First-principles data

- MgPbSe₂ [No. 160], (11-20)-oriented surface, 12.0 Å thick film: LDA (remark: doubtful: it includes the strain energy of another functional's geometry) surface energy 0.54 J/m²
- ZnCdSn2O6 [R3]: PBEsol+D3 volume 12.0 Å³ per atom
- Zr2AlSi2 [C2/c]: PET-OMAD-S (machine-learned potential) shear modulus (Hill average) 71.26 GPa, Young's modulus (Hill average) 179.4 GPa, Poisson's ratio (Hill average) 0.259, longitudinal speed of sound in a polycrystal 6.434 km/s, transverse speed of sound in a polycrystal 3.671 km/s, elastic Debye temperature 475.4 K
- As3Se4 [R-3m]: rev-vdW-DF2 (remark: doubtful: it includes the strain energy of another functional's geometry) formation energy -0.03 eV per atom
- Tl2HfBr2I4 [C2/m]: r²SCAN calculated band gap 2.44 eV
- La₃Pt₇Ag₂ [No. 12], Cd(Ag), 1/6 substitution: r²SCAN (remark: doubtful: the average over energy may be far from the value at the Fermi level itself, and can even change the other way) density of states within about 0.4 eV of the Fermi level 0.520 states/eV per atom
- Hf3Zr5N8 [P3m1]: PET-MAD-S 1.6 (machine-learned potential) formation energy -1.96 eV per atom
- CuInTe₂ [No. 31], (100)-oriented surface, 6.6 Å thick film: HSE06 (remark: doubtful: it includes the strain energy of another functional's geometry) surface energy 0.27 J/m²
- KMoPO5Cl [P4/nmm], (100) surface, 6.4 Å film: rMS-RPBEl ionization energy 4.87 eV
- ScBi₃S₆ [No. 11], Vac(Sc)[0], periodic cell with 40 atoms: MS-B86bl calculated widest gap near the Fermi level 1.285 eV, calculated gap between filled and empty levels 0.000 eV
- Sr₂AuN [No. 166], (11-20)-oriented surface, 7.6 Å thick film: LDA (remark: doubtful: it includes the strain energy of another functional's geometry) surface energy 0.81 J/m²
- Sc₆RuGe₂ [No. 189], (10-10)-oriented surface, 12.5 Å thick film: r²SCAN density of states within about 0.2 eV of the Fermi level 0.836 states/eV per atom
- AgCdInS₃ [No. 8], (010)-oriented surface, 6.1 Å thick film: HISS electron affinity 3.96 eV
- Y₃C₂, thin film exposing the (11-20) face, around 7 angstroms thick, outermost yttrium swapped out for lutetium: HISS+SOC (remark: doubtful: this k-mesh is coarse for a metal) work function 2.67 eV
- Co2NiPd11Sb2 [I4/mmm]: PBEsol volume 14.6 Å³ per atom
- Ba₂TaS₂Se₂ [No. 139], (001)-oriented surface, 16.1 Å thick film: PBEsol density of states within about 0.2 eV of the Fermi level 0.491 states/eV per atom
- BaWO₄ [No. 15], Ir(W), 1/4 substitution: HSE06 calculated widest gap near the Fermi level 1.832 eV, calculated gap between filled and empty levels 1.832 eV, net spin moment of the cell 1 μB, largest spin moment on one atom 0.398 μB
- Ca₂LuSbO₆ [No. 148], (11-20)-oriented surface, 11.4 Å thick film: PBEsol+D3 electron affinity 3.17 eV
- Ir₄Sb₃AsTe₄ [No. 1]: MACE-MPA-0 (machine-learned potential) volume 22.1 Å³ per atom
- ordered Sr₀.₅Ca₀.₅MoO₄ [No. 119], Srᵢ[0], vs. pure elements, 36 atoms/cell: LDA (remark: doubtful: it includes the strain energy of another functional's geometry) formation energy -1.27 eV
- SbP [No. 2], 2D form, 2-layer slab: LDA density of states within about 0.2 eV of the Fermi level 0.147 states/eV per atom
- La₄AlSn₃ [No. 25], Ge(Al), 1/4 substitution: r²SCAN density of states within about 0.4 eV of the Fermi level 0.768 states/eV per atom
- Rh4ZnGe2 [P4/mmm], Li substituting for Zn, 1 in 4: BEEF-vdW density of states within about 0.4 eV of the Fermi level 0.395 states/eV per atom
- Au3Cu12Zn10Ag2 [C2], far pair: HISS (remark: doubtful) density of states within about 0.4 eV of the Fermi level 0.243 states/eV per atom